{"formula": "MgZn3S2Se2", "sg": "Fmm2", "xc": "PBE+D3(BJ)", "enthalpy of formation [eV/atom]": -0.90}
{"formula": "tetragonal ZrSrB4C4", "sg": "P4/m", "case": "yttrium dopant on a strontium site, 1 of 4 replaced", "xc": "PBEsol", "density of electronic states g(E) within roughly 0.4 eV on either side of the Fermi level [states/eV per atom]": 0.129}
{"formula": "monoclinic Nb2AsP (010) surface", "sg": "Pc", "case": "19.1 Å slab", "xc": "PBEsol", "work function [eV]": 4.08}
{"formula": "orthorhombic HfGeO4 (hafnium germanate)", "sg": "Cmmm", "case": "(100) facet, 6.5 Å slab", "xc": "HSE06@PBE", "calculated min. direct gap [eV]": 3.406}
{"formula": "BP (boron phosphide)", "case": "freestanding sheet", "xc": "SCAN", "E_vac − E_VBM [eV]": 5.29}
{"formula": "tetragonal Ni4Fe", "sg": "I4/m", "case": "neutral iron-on-nickel antisite defect, supercell of 30 atoms", "xc": "PBE", "average nearest-neighbor outward relaxation at the defect site [Å]": 0.004, "largest displacement of a host atom [Å]": 0.053}
{"formula": "trigonal Al2AsP (11-20) surface", "sg": "P3m1", "case": "3.9 Å slab", "xc": "SevenNet-0+D3(BJ) (machine-learned potential)", "surface formation energy [J/m^2]": 0.78}
{"formula": "orthorhombic MoGeSi", "sg": "Cmmm", "xc": "PBE", "enthalpy of formation [eV/atom]": -0.29}
{"formula": "monoclinic Cu2GeSe3 (copper germanium selenide)", "sg": "Cm", "case": "antimony dopant on a germanium site, 1 of 5 replaced", "xc": "PBE", "density of electronic states g(E) within roughly 0.4 eV on either side of the Fermi level [states/eV per atom]": 0.235}
{"formula": "monoclinic Co4Fe (100) surface", "sg": "C2/m", "case": "7.1 Å slab", "xc": "PBEsol", "work function [eV]": 4.73}
{"formula": "trigonal AlGa2InSb4 (11-20) surface", "sg": "P3m1", "case": "8.8 Å slab", "xc": "LDA", "conduction band minimum below the vacuum level [eV]": 4.07}
{"formula": "α-Sr3P2O8", "sg": "R-3m", "case": "neutral Sr vacancy (6-fold site), 52-atom cell", "xc": "HSE06", "calculated maximum gap around the Fermi energy [eV]": 6.694, "net spin magnetization integrated over the cell [μ_B]": 2, "highest spin magnetic moment among all atomic sites [μ_B]": 0.115}